DFT results

## Hf2Fe3Sn in P63/mmc, (10-10) surface, 8.8 Å film
MS-B86bl results
workfunction: 3.8 eV